{"compound": "NbRhCo2", "space_group": "P4/mmm, no. 123", "system": "Fe substituting for Rh, 1/8 substitution", "method": "LDA", "spin polarization near the Fermi level [%]": -3.38, "net μ_spin per cell [μ_B]": 1.554, "largest local spin magnetic moment μ_spin [μ_B]": 1.142}
{"compound": "Y3Sc4AlN8", "space_group": "P2", "system": "neutral Y vacancy (site 2 of 3), 32-atom cell", "method": "r2SCAN", "remark": "doubtful: the moment doesn't fit the electron count, so bands are partly filled on this k-mesh", "net μ_spin per cell [μ_B]": 2.097, "largest local spin magnetic moment μ_spin [μ_B]": 0.245}
{"compound": "CaSnP2O8", "space_group": "C2/m, no. 12", "system": "Pb substituting for Sn, 1/4 substitution", "method": "DD-r²SCANH", "theoretical largest gap near EF [eV]": 6.132, "theoretical E_gap (HOMO-LUMO) [eV]": 6.132}
{"compound": "Zr5RuSb3", "space_group": "P63/mcm, no. 193", "system": "neutral antisite Ru on the Zr sublattice (7-fold site), calculated in a cell of 36 atoms", "method": "PBEsol", "DOS near EF (about ±0.4 eV) [states/eV per atom]": 0.661}
{"compound": "(110) CoNiZnGe surface", "space_group": "F-43m, no. 216", "system": "4.0 Å thick film", "method": "r2SCAN", "mean distance to the closest neighbouring atom [angstrom]": 2.456, "slab thickness between the outermost nuclei [angstrom]": 2.523, "shortest nearest-neighbor distance [angstrom]": 2.412}
{"compound": "Ti2BrI5", "space_group": "Amm2, no. 38", "system": "S substituting for I (site 2 of 3), 1/20 substitution", "method": "r²SCAN+D3(BJ)", "remark": "doubtful", "cell length b [angstrom]": 12.38, "c-axis lattice parameter [angstrom]": 7.008, "avg. dopant–NN distance (2 neighbors) [angstrom]": 2.279}
{"compound": "RuB2", "system": "(100) film, about 10 Å thick, with Fe for the outermost Ru", "method": "HSE06", "DOS near EF (about ±0.2 eV) [states/eV per atom]": 0.231}
{"compound": "Ti5In", "space_group": "Cmmm, no. 65", "method": "PBEsol", "elastic Debye temperature θD [K]": 362.2}
{"compound": "Ag4TeSeS4", "space_group": "Cm, no. 8", "method": "WC", "DOS near EF (about ±0.4 eV) [states/eV per atom]": 0.466}
{"compound": "perovskite ScCrO3", "method": "HSE06", "remark": "not the ground state", "formation energy from the elements [eV/atom]": -3.0}
{"compound": "ScTa2Al4", "space_group": "I4/mmm, no. 139", "system": "W substituting for Sc, 1/4 substitution", "method": "r²SCAN-L", "remark": "doubtful: it includes the strain energy of another functional's geometry", "substitution energy [eV]": 2.7}
{"compound": "Cu2ZnSiS2Te2", "space_group": "Fmm2", "system": "As substituting for Te, 1 in 8", "method": "r2SCAN", "theoretical largest gap near EF [eV]": 0.404, "theoretical E_gap (HOMO-LUMO) [eV]": 0.000}
{"compound": "Fe4Pt2Pd5Ni5", "space_group": "Cm", "method": "LDA", "remark": "doubtful: it includes the strain energy of another functional's geometry", "formation energy from the elements [eV/atom]": 0.0}
{"compound": "TbB6", "space_group": "Pm-3m, no. 221", "method": "PBEsol+SOC", "DOS near EF (about ±0.4 eV) [states/eV per atom]": 0.807, "largest local spin magnetic moment μ_spin [μ_B]": 5.425, "maximum on-site orbital magnetic moment (absolute value) [μ_B]": 2.077}
{"compound": "TiMo", "space_group": "Pmmn, no. 59", "system": "neutral antisite Ti on the Mo sublattice (8-fold site), supercell of 32 atoms, under titanium-rich conditions", "method": "optB88-vdW", "remark": "doubtful: it includes the strain energy of another functional's geometry", "formation energy E_f [eV]": 0.2}
{"compound": "TiAgIn", "space_group": "P63/mmc", "system": "(11-20) surface, 9.3 Å film", "method": "MVS", "E_vac − EF [eV]": 4.4}
{"compound": "Mg3Pb3P2TeO14", "space_group": "P321, no. 150", "system": "F substituting for O (site 3 of 3), 1/28 substitution", "method": "r2SCAN", "net μ_spin per cell [μ_B]": 1, "largest local spin magnetic moment μ_spin [μ_B]": 0.183}
{"compound": "Zr4Au4Al3Ga", "space_group": "P-43m, no. 215", "method": "MACE-MPA-0 (machine-learned potential)", "average volume per atom [Å³/atom]": 21}
{"compound": "(110) Au2AgZn surface", "space_group": "P4/mmm, no. 123", "system": "8.3 Å thick film", "method": "r2SCAN", "E_vac − EF [eV]": 4.6}
{"compound": "V5S8", "space_group": "C2/m, no. 12", "system": "Ta substituting for vanadium (site 2 of 3), 1/10 substitution", "method": "r2SCAN", "DOS near EF (about ±0.4 eV) [states/eV per atom]": 0.336, "spin polarization near the Fermi level [%]": 74.80, "largest local spin magnetic moment μ_spin [μ_B]": 1.972}
{"compound": "IrCo6Pt", "space_group": "Pmmm, no. 47", "system": "neutral antisite Co on the Ir sublattice, calculated in a cell of 32 atoms", "method": "PBEsol+DMFT", "largest long-lived d-shell local moment in the paramagnetic state [μ_B]": 1.010, "highest instantaneous on-site magnetic moment of the d electrons [μ_B]": 1.687}
{"compound": "BaAuSn", "space_group": "Imm2, no. 44", "method": "PBEsol", "lowest zone-center optical phonon frequency (negative if imaginary) [1/cm]": 43.99}
{"compound": "La2Rh4AgSn3", "space_group": "C222", "system": "As substituting for Sn (8-fold site), 1 in 9", "method": "r²SCAN+SOC", "DOS near EF (about ±0.4 eV) [states/eV per atom]": 0.583}
{"compound": "La5NO2Se4", "space_group": "C2/m, no. 12", "method": "PBEsol", "average volume per atom [Å³/atom]": 23}